[r2SCAN] InGa3Al4As8 (C2), at 3 GPa: volume per atom = 23 Å^3/atom
[PBE0] CdZnTiSe4 (I-4): theoretical band gap E_g = 2.8 eV